Computed values

| crystal | case | theory | remark | ΔE_mix vs. isostructural 2D GeC and 2D SnC [meV/atom] |
|---|---|---|---|---|
| ordered Sn0.5Ge0.5C | nanosheet | HSE | doubtful: it includes the strain energy of another functional's geometry | 52.40 |